Q: What does DFT-PBEsol give for trigonal ZrTaN2 (space group P-3m1) (remark: doubtful)?
A: The mean distance from the Zr site to its 6 nearest neighbours is 2.331 Å.

Task: estimate the OFR2 result for tetragonal Cs2TaOBrF4 (space group I4mm).
Answer: hole mass (harmonic mean over directions) 1.678 m_e

Task: estimate the SCAN0 result for tetragonal ScCuTe2 (space group P-421m).
Answer: volume 25.1 Å³/atom

Task: estimate the SevenNet-0 (machine-learned potential) result for cubic TiIrP (space group F-43m) (pressurized to 2 GPa).
Answer: volume 16.2 Å³/atom